Formula & Space group & Case & Functional & Result \\
\hline
KSrRhH$_6$ (110) & F$\bar{4}$3m, no. 216 & 10.8 Å film & r2SCAN+D3(BJ)-ATM & surface energy 0.54 J m⁻² \\
VZn$_2$Ga & P4/mmm, no. 123 & neutral missing Ga atom, 32-atom cell, from the pure elements & r²SCAN & defect formation energy 2.00 eV \\
Ca3Pd2In3Ge & P-62m & (10-10) surface, 6.6 Å film & HSE12s & computed band gap 0.00 eV \\
Ca$_3$Pt$_7$Zn$_2$ & C2/m, no. 12 & Ag-for-Zn substitution, 1 in 6 & GGA-PBEsol & substitutional energy 1.15 eV \\